Calculated properties

When Cu4PdLa (R3m, No. 160) is calculated with GGA-PBEsol, the a is 4.966 Å, the c lattice constant is 13.10 Å, the theoretical density is 8.892 g/cm³, the mean distance to the closest neighbouring atom is 2.612 Å, the smallest first-neighbour distance of lanthanum is 2.910 Å and the distance from La to its farthest first-shell neighbor is 3.186 Å.
We ran GGA-PBE on GaIn2Sb3 (I-4m2, No. 119) (remark: doubtful) and found that its elastic constant C44 is 26.89 GPa, its VRH Poisson's ratio is 0.277, its empirically estimated Vickers hardness is 3.087 GPa, its polycrystalline P-wave velocity is 3.514 km/s, its S-wave velocity of the polycrystalline material is 1.952 km/s and its Debye temperature from elastic constants is 199.2 K.
We ran MS2 on TiWP2I2 (P-6m2, No. 187) and found that its electronic density of states near the Fermi level (within about 0.2 eV) is 1.272 states/eV per atom.
When zircon (ZrSiO4) (+3% (100) biaxial strain) is calculated with PW91, the directionally averaged hole effective mass (harmonic mean) is 2.442 mₑ.
We ran PET-MAD-S 1.6 (machine-learned potential) on cubic double perovskite MoZnSr2O6 (7.5 GPa) and found that its lowest optical phonon frequency at Γ (imaginary shown as negative) is -144.1 cm^-1.
We ran GGA-PBE on Ni4PtPd2Fe (P4mm, No. 99) (lattice parameters set to FeCo2PtNi4 values) and found that its electronic density of states near the Fermi level (within about 0.2 eV) is 1.166 states/eV per atom, its spin polarization P close to the Fermi level is -50.35 % and its highest spin moment of any atom is 2.884 Bohr magnetons.
We ran rev-vdW-DF2 on BiCuSeCl2 (Cmcm, No. 63) and found that its atomic volume is 23 Å3/atom.
We ran GGA-PBE on Ni3CoHf2Si4 (C222, No. 21) and found that its atomic volume is 14 Å3/atom.
When HfSiO4 (P-3m1) is calculated with GGA-PBE, the computed direct band gap is 3.822 eV.
When MoW2NbSe8 (Pmm2, No. 25) is calculated with optB86b-vdW, the electronic density of states near the Fermi level (within about 0.4 eV) is 0.269 states/eV per atom.
When a sheet of WSeTe (-1.2% biaxial strain in its plane) is calculated with Stillinger-Weber (force field), the strain energy is 3.811 meV per atom and the average in-plane stress (tensile positive) is -1.559 N/m.
When Mn3Fe3Sn2 (P-6m2) (-1.5% biaxial strain in the (0001) plane) is calculated with GGA-PBE, the a is 5.396 Å, the c lattice constant is 4.313 Å, the theoretical density is 8.701 g/cm³, the mean distance to the closest neighbouring atom is 2.515 Å, the smallest first-neighbour distance of tin is 2.701 Å and the distance from Sn to its farthest first-shell neighbor is 2.752 Å.